First-principles data

* YCl$_3$ + SiH$_2$I$_2$ → YCl$_2$I + SiH$_2$ClI TS (ligand exchange, gas phase), singlet reaction channel: ωB97X-D3(BJ) forming Si–Cl bond length 2.37 angstrom, forming-bond Si-Cl Mayer BO 0.62
* the gas-phase ligand exchange SiHCl3 + BBr3 → SiHBrCl2 + BBr2Cl: ωB97X-D3(BJ) length of the first reactant's silicon–chlorine bond undergoing reaction 2.03 angstrom, first-reactant Mayer bond order for the Si–Cl bond that undergoes reaction 1.22, Hirshfeld stockholder charge of the first reactant's silicon atom 0.35 e, r(B-Br) for the reacting bond of reactant 2 1.89 angstrom, Mayer bond index for the B-Br bond that reacts in the second reactant 1.38, Hirshfeld charge on B in the second reactant 0.09 e
* transition state of the gas-phase ligand exchange SiHCl3 + Si(CH3)3(N(CH3)2) → SiHCl2N(CH3)2 + SiCl(CH3)3, singlet reaction channel: ωB97X-D3(BJ) distance between the Si and Cl atoms of the bond being broken 2.43 angstrom, Si–Cl Mayer BO (bond being broken) 0.52, distance between the Si and N atoms of the bond being broken 2.09 angstrom, Si–N Mayer BO (bond being broken) 0.58, forming Si–N bond length 1.83 angstrom, forming-bond Si-N Mayer BO 0.85
* transition state of the gas-phase ligand exchange ScCl3 + Si(CH3)3(N(CH3)2) → Sc(N(CH3)2)Cl2 + SiCl(CH3)3, singlet reaction channel: ωB97X-D3(BJ) forming Si–Cl bond length 2.31 angstrom, forming-bond Si-Cl Mayer BO 0.64
* the product complex of the gas-phase ligand exchange CoCl2 + SiH2I2 → CoClI + SiH2ClI, quartet: ωB97X-D3(BJ) Si-Cl internuclear distance for the bond formed in going from reactants to products 2.04 angstrom, Mayer bond order for the silicon–chlorine bond established in the course of the reaction 1.18
* reactant complex of the gas-phase oxidative addition MoHCp(CO)2 + SiH2Cl2 → MoH(SiH2Cl)CpCl(CO)2, spin multiplicity 1: ωB97X-D3(BJ) d(Si–Cl) for the bond broken by the reaction 2.09 angstrom, Mayer bond index of the Si-Cl bond that the reaction cleaves 1.08, Mo-Si internuclear distance for the bond formed in going from reactants to products 2.46 angstrom, Mayer bond order for the molybdenum–silicon bond established in the course of the reaction 0.74, Mo-Cl internuclear distance for the bond formed in going from reactants to products 3.76 angstrom, Mayer bond order for the molybdenum–chlorine bond established in the course of the reaction 0.04
* the gas-phase insertion SiH2Cl2 + SiHCl → SiH2ClSiHCl2: ωB97X-D3(BJ) separation in the product of the silicon and chlorine atoms whose bond was cleaved 3.54 angstrom, Mayer bond order of the broken Si-Cl bond in the product 0.02, Si-Si distance (new bond in the product) 2.32 Å, Si-Si Mayer bond order (new bond in the product) 0.91, interatomic distance R(Si-Cl) of the newly created bond in the product 2.04 angstrom, Mayer bond order of the new Si-Cl bond in the product 1.18
* association complex formed by SiCl$_2$(CH$_3$)$_2$ and Al(CH$_3$)$_3$ in the gas phase before they exchange ligands to yield SiCl(CH$_3$)$_3$ and Al(CH$_3$)$_2$Cl, spin multiplicity 1: ωB97X-D3(BJ) d(Si–Cl) for the bond broken by the reaction 2.10 angstrom, Mayer bond index of the Si-Cl bond that the reaction cleaves 0.98, d(Al–C) for the bond broken by the reaction 1.97 angstrom, Mayer bond index of the Al-C bond that the reaction cleaves 1.03, Si-C internuclear distance for the bond formed in going from reactants to products 3.87 angstrom, Mayer bond order for the silicon–carbon bond established in the course of the reaction 0.00
* Si(OCH$_3$)$_4$ + HCl → SiCl(OCH$_3$)$_3$ + CH$_3$OH (gas-phase protonolysis): ωB97X-D3(BJ) Si-Cl distance (new bond, first product) 2.06 angstrom, Mayer's bond order for the new silicon-chlorine bond in the first-listed product 1.11, charge on Si in the first product from Hirshfeld population analysis 0.51 e, d(H–O) of the new bond in the second product 0.96 angstrom, Mayer bond index for the H-O bond formed in the second product 0.98